trigonal Th2AsN2 (P-3m1) by r2SCAN → maximum magnetic moment on an individual atom 0.29 μ_B, saturation magnetization 0.05 T, magnitude of the spin polarisation P at the Fermi energy 32 %, energy by which FM order is favored over the best competing order 6 meV per magnetic atom
rhombohedral LaNb3O6 (R32) by r2SCAN → formation enthalpy -2.99 eV/atom
trigonal CaAlCH (P3m1) by HSE06 → volume per atom 12.8 Å³ per atom
rhombohedral Gd8O5N4H2 (R-3m) by r2SCAN → volume per atom 14.5 Å³ per atom
rhombohedral V2Fe4BeZn (R-3m) by PBEsol → volume per atom 10.6 Å³ per atom
rhombohedral PbGeTe2 (R3m) by r2SCAN → shear modulus 17.1 GPa, E-modulus 44 GPa
NaInSe2 (R-3m) by HSE06 → net magnetization 0.00 Bohr magnetons per atom
cubic Fe2CoRh (F-43m) by PBE → net magnetization 2.10 Bohr magnetons per atom
orthorhombic Li2Mn2Fe7Ge9 (Cmmm) by r2SCAN → maximum magnetic moment on an individual atom 2.52 μ_B, saturation magnetization 0.30 T, magnitude of the spin polarisation P at the Fermi energy 7 %, energy by which FM order is favored over the best competing order -33.4 meV per magnetic atom
monoclinic Be2SbO2 (P2_1/c) by r²SCAN+rVV10 → theoretical density 3.78 g/cm3, energy above the convex hull of competing phases 173 meV per atom, atomization energy per atom 5.50 eV/atom
CsK2Cu3P2 (R-3m) by r2SCAN → formation enthalpy -0.42 eV/atom
LiLaP2Se6 (R3) by HSE06 → calculated VBM–CBM gap 2.78 eV